## amorphous InGaZnO4 (cooled at 270 K/ps), In atom (with a share of the trapped electrons; neighbours O at 2.15, 2.19, 2.33 and 2.42 Å; nearest metal Zn at 2.72 Å; 2.77 Å from the defect) at an O vacancy holding one H (charge -1; as H on metal; the missing O was bonded to 2 In and 2 Ga; nearest metals Ga at 2.1 Å, In at 2.4 Å, Ga at 2.4 Å, In at 2.8 Å and In at 3.2 Å)
r2SCAN ΔSCF results
remark: not checked against measurements; a learned potential made the glass; it may ionize in a larger cell; metals trap two of the electrons, and in HSE06 such forms are almost never as stable as charge +1; includes a lasting rearrangement of the glass; without the cell's charged background, about 0.2 eV higher per unit of positive charge
In 3d core-level binding energy shift relative to the In average in the defect-free film: -0.56 eV